DFT (PBE) predicts that Cu3 Ru1 (Pm3̄m, no. 221) (remark: doubtful: it includes the strain energy of another functional's geometry) has a mixing enthalpy (reference states: Cu and Ru, both in space group Fm3̄m) of 259.0 meV per atom.